the (001) KCeSiS4 surface in No. 11 (K-terminated, with S beneath) was studied in r2SCAN+rVV10, where its displacement of surface potassium atoms away from the middle of the slab equals -0.21 Å.

A defect pair of a Ta-on-Hf substitution and a Sc-on-Hf substitution in polar orthorhombic HfO2 in No. 29 was studied in DFT-HSE06 (remark: some electrons of Sc_Hf–Ta_Hf(-4) may be the host's own), where its metastable (4-/3-) charge transition level above the VBM equals 5.38 eV and its metastable (4-/3-) charge transition level below the CBM equals 0.71 eV.

Within DD-RSH-CAM, a Zr-on-Sc substitution in ScInS2 in No. 166 is found to have a (0/+) charge transition level above the VBM of 0.88 eV and a (0/+) charge transition level below the CBM of 0.00 eV.

Within DFT-r2SCAN, the (130) surface of Y3Si5 in Fdd2 (ending in Si over Y6Si8) is found to have a surface energy γ of 1.42 J/m^2.

the (10-10) Ba2Zn2Bi2O surface in No. 194 (terminated by Ba (out of 4 Ba), with Zn2O (out of Zn2Bi2O), 2 Bi (out of Zn2Bi2O), 3 Ba (out of 4 Ba) and Zn2Bi2O beneath) was studied in r2SCAN+rVV10, where its mean in-plane tensile surface stress equals 0.2 N/m.

V3O6(AsO4) in P-4m2 was studied in DFT-HSE06, where its calculated monolayer band gap equals 3.33 eV.

Within r2SCAN+rVV10, OsBr2Cl6 in No. 14 is found to have a NN Os–Cl separation of 2.27 Å and a NN Br–Cl separation of 2.41 Å.

A Hf vacancy defect in KAgHfTe2Se in No. 11 (under the most favorable growth conditions for the defect) was studied in r2SCAN+rVV10 with HSE06 band edges (remark: further charges may be stable), where its defect formation energy at mid-gap equals 1.55 eV.

the (100) CaTiN2 surface in No. 59 (CaTiN2-terminated, with CaTiN2 beneath, from the bulk band edges) was studied in DFT-r2SCAN, where its electron affinity equals 2.64 eV.

CaSnI4 in No. 10 was studied in r2SCAN+rVV10, where its depth of the monolayer conduction band minimum below the vacuum level equals 3.33 eV, its out-of-plane distance between a layer's outermost nuclei equals 3.63 Å, its monolayer strain on release from the crystal equals 0.0 %, its layer-to-layer distance in the crystal equals 6.97 Å and its closest interlayer contact distance equals 4.23 Å.

Within DFT-HSE06, the (100) double perovskite Ba2DyNbO6 surface (DyNbO4-terminated, with O beneath, from the bulk band edges) (remark: 4f levels left out) is found to have an electron affinity of 1.68 eV.

the (001) Y2Zr8O19 surface in No. 115 (O-terminated, with Zr, O, O and Zr beneath, from the bulk band edges) was studied in DFT-r2SCAN, where its ionization energy equals 7.59 eV.

A N vacancy defect in La2GaN3 in No. 15 (4e (0, 0.6, 0.25)) was studied in r2SCAN with HSE06 band edges (remark: further charges may be stable), where its (+/3+) charge transition level above the VBM equals 0.89 eV, its (+/3+) charge transition level below the CBM equals 1.74 eV, its (0/+) charge transition level above the VBM equals 2.29 eV and its (0/+) charge transition level below the CBM equals 0.33 eV.

Within DFT-HSE06, the (101) surface of FeSnF4 in P-1 (ending in F over Fe, from the bulk band edges) is found to have an ionization energy of 5.55 eV.

A Mn-on-W substitution in 2H-WSe2 in No. 194 (under the most favorable growth conditions for the defect) was studied in r2SCAN+rVV10 with HSE06 band edges, where its E_form at the VBM (q = +1) equals 1.38 eV, its E_form at the VBM (q = 0) equals 1.58 eV, its E_form at the VBM (q = -1) equals 2.49 eV, its E_form at the VBM (q = -2) equals 3.88 eV and its E_form at the VBM (q = -3) equals 5.71 eV.

The (100) surface of Y3CoO6 in Cmc21 (ending in half a plane of O over Y, half a plane of O and YCoO2) was studied in r2SCAN+U, where its displacement of surface oxygen atoms away from the middle of the slab equals -0.89 Å.

the (111) wolframite-type ZnMoO4 surface (O-terminated, with O beneath, from the bulk band edges) was studied in DFT-r2SCAN, where its ionization energy equals 7.85 eV.

Within DFT-HSE06, the (10-12) surface of BiTiSbO6 in P-31c (ending in 2 O over 2 O and TiSb, from the bulk band edges) is found to have an ionization energy of 7.14 eV.

A defect pair of a S-on-O substitution and a S-on-O substitution in alpha-quartz SiO2 was studied in DFT-r2SCAN, where its (+/2+) charge transition level above the VBM equals 0.62 eV and its (0/+) charge transition level above the VBM equals 1.48 eV.

the (0001) Rh3PdIn4 surface in No. 166 (Pd-terminated, with In beneath and, on the other side, In-terminated, with Rh and In beneath) was studied in DFT-r2SCAN, where its average surface energy equals 1.18 J/m^2 and its mean direction-averaged surface stress (tensile positive) equals 2.5 N/m.

Interstitial H in t-Te was studied in r2SCAN+rVV10 with HSE06 band edges (remark: further charges may be stable), where its (-/+) charge transition level above the VBM equals 0.47 eV and its (-/+) charge transition level below the CBM equals 0.13 eV.

A dilute Sb solute in NiSi2 in Fm-3m was studied in DFT-r2SCAN (remark: it replaces Si), where its solution energy at the solubility limit equals 1.98 eV and its ΔV on adding the solute equals 14.4 Å³ per solute atom.

N on O's site in C16H6O8Pb2 in C2/m (site 8j at 0.2 0.19 0.79, in equilibrium with the phases into which the crystal would decompose) was studied in r2SCAN+rVV10 with HSE06 band edges, where its defect formation energy at mid-gap equals 2.54 eV.

the (131) MgAu2 surface in No. 63 (MgAu2-terminated, with MgAu2 beneath) was studied in DFT-r2SCAN, where its mean in-plane tensile surface stress equals 2.5 N/m.